{"compound": "α-cristobalite SiO2(101) with 4.9 single silanols per nm²", "system": "reaction O-InMe2* + NH3 → O-InMe(NH2)* + CH4 (co-reactant's ligand exchange; following O-H* + InMe3 → O-InMe2* + CH4; the grafted In is bonded to one O and one OH of the surface), 1.63 nm² cell", "method": "rev-vdW-DF2//r2SCAN+rVV10", "remark": "r2SCAN+rVV10 missed its lab check on barriers", "activation barrier (from the adsorbed state) [eV]": 1.11, "transition-state energy (relative to the separated reactants) [eV]": 0.33, "reverse barrier (from the adsorbed products) [eV]": 1.06}
{"compound": "otherwise hydrogen-covered silicon (110) surface", "system": "reaction Ge2H6(g) → GeH3* + GeH3* (dissociative adsorption; GeH3 goes to the Si atom and GeH3 to the Ge atom) at two bonded surface atoms (bare Si and bare Ge), 1.25 nm² surface cell", "method": "HSE06-D3(BJ)//r2SCAN+rVV10 with a ωB97M-V cluster correction", "remark": "r2SCAN+rVV10 missed its lab check on barriers", "activation barrier (from the adsorbed state) [eV]": 0.74, "transition-state energy (relative to the separated reactants) [eV]": 0.15, "overall barrier (largest rise from any state to a later one) [eV]": 0.74}
{"compound": "otherwise clean Si(001)-2×1 with its in-plane lattice constant strained by +1.5%", "system": "reaction H* + H* → H2(g) (recombinative desorption) at the two atoms of one dimer (Si-H and Si-H), 2.44 nm² surface cell", "method": "rev-vdW-DF2//r2SCAN+rVV10", "remark": "r2SCAN+rVV10 missed its lab check on barriers", "activation barrier [eV]": 2.32, "reverse barrier (from the adsorbed products) [eV]": 0.53}
{"compound": "pristine Ru(0001) surface", "system": "reaction F* + H* → HF (ligand's removal by adsorbed hydrogen; following HF → F* + H*), 1.01 nm² surface cell", "method": "RPBE//r2SCAN+rVV10", "remark": "not checked against measurements", "activation barrier [eV]": 1.05, "reverse barrier (from the adsorbed products) [eV]": 0.47}
{"compound": "amorphous Si₃N₄ surface with 4.3 F/nm² and 4.3 NH/nm²", "system": "etch step (*N)3SiF + HCl(g) → (*N)2SiClF + *NH (HCl breaking the Si-N back bond), central Si with r(Si–F) = 1.58 Å and r(Si–N) = 1.73, 1.77, 1.80 Å before reaction, scissile bond 1.77 Å, A_cell = 1.16 nm²", "method": "RPBE//r2SCAN+rVV10", "remark": "r2SCAN+rVV10 missed its lab check on barriers; a higher saddle may lie on the way; its edge-sharing tetrahedra may be unusually reactive; one patch of a glass that a learned potential made; one site of one small amorphous model; the saddle covers only a later part of the step; the surface is metastable, as it has a lower form", "activation barrier (from the adsorbed state) [eV]": 1.17, "transition-state energy (relative to the separated reactants) [eV]": 1.11}
{"compound": "otherwise H-terminated Si₀.₇₅Ge₀.₂₅(001)-(2×1), coherently strained to Si (−1.0% strain)", "system": "reaction SiH2Cl2(g) → SiH2Cl* + Cl* (dissociative adsorption; SiH2Cl goes to the Ge atom and Cl to the Si atom) at the two atoms of one dimer (bare Si and bare Ge), 2.36 nm² surface cell", "method": "ωB97M-V//r2SCAN+rVV10", "remark": "r2SCAN+rVV10 missed its lab check on barriers; a barrierless path may exist; one random arrangement of the alloy", "activation barrier (from the adsorbed state) [eV]": 0.23, "transition-state energy (relative to the separated reactants) [eV]": -0.33, "reverse barrier [eV]": 1.94, "overall barrier (largest rise from any state to a later one) [eV]": 0.23}
{"compound": "a-HfO₂ with an areal fluorine density of 6.7×10¹⁴ cm⁻²", "system": "ligand transfer F* + Al(C2H5)3 → C2H5* + AlF(C2H5)2, which hands C2H5 to a top Hf atom (originally bonded to 5 F and 1 O), 1.19 nm² surface cell", "method": "rev-vdW-DF2//r2SCAN+rVV10", "remark": "r2SCAN+rVV10 missed its lab check on barriers; a higher saddle may lie on the way; a lower path may exist; one patch of a glass that a learned potential made; the barrier may be largely the molecule's release from another site; the surface is metastable, as it has a lower form", "activation barrier (from the adsorbed state) [eV]": 0.89, "transition-state energy (relative to the separated reactants) [eV]": -0.35, "reverse barrier (from the adsorbed products) [eV]": 1.08, "overall barrier (largest rise from any state to a later one, desorption included) [eV]": 1.57}
{"compound": "Rh(111) with 1.0 Cl per nm² on its terrace", "system": "etch step *Rh + *Cl → RhCl(g) (the Rh is an adatom, and takes Cl from the terrace), 0.99 nm² cell", "method": "r2SCAN+rVV10", "remark": "not checked against measurements; its electronic state is in doubt; r2SCAN+rVV10's magnetism here may be an artefact", "activation barrier [eV]": 0.27, "reverse barrier (from the adsorbed products) [eV]": 0.25}
{"compound": "otherwise H-passivated 4H-SiC(0001) surface with bilayer-high steps", "system": "reaction PH2* → PH* + H* (decomposition of an adsorbed fragment; the group's H moves to a surface C atom that is two bonds from its site) at two neighbouring atoms of a step's edge (C-PH2 and bare C), 2.62 nm² surface cell", "method": "rev-vdW-DF2//r2SCAN+rVV10", "remark": "r2SCAN+rVV10 missed its lab check on barriers", "activation barrier (from the start of the path) [eV]": 0.44, "reverse barrier [eV]": 1.46}
{"compound": "a-Al₂O₃ slab with 7.2 surface OH per nm²", "system": "reaction O-H* + InMe3 → O-InMe2* + CH4 (InMe3 = trimethylindium), 1.11 nm² supercell", "method": "r2SCAN+rVV10", "remark": "this method missed its lab check on barriers; includes a surface proton's move; one patch of a glass that a learned potential made; the slab has a lower form", "activation barrier (from the adsorbed state) [eV]": 0.39}
{"compound": "otherwise hydrogen-covered germanium (110) surface", "system": "reaction CH3* + H* → CH4(g) (recombinative desorption) at two bonded surface atoms (Ge-CH3 and Sn-H), 1.36 nm² surface cell", "method": "r2SCAN+rVV10", "remark": "this method missed its lab check on barriers; a higher saddle may lie on the way; the surface rearranged as it relaxed", "activation barrier [eV]": 2.13, "reverse barrier (from the adsorbed products) [eV]": 1.72}
{"compound": "Pt(111) whose terrace holds 3.7 F atoms per nm²", "system": "etch step *PtF2 + *F → PtF3(g) (the Pt is an adatom, and takes F from the terrace), 1.07 nm² surface cell", "method": "RPBE//r2SCAN+rVV10", "remark": "not checked against measurements; its electronic state is in doubt", "activation barrier [eV]": 0.80, "reverse barrier (from the adsorbed products) [eV]": 1.23}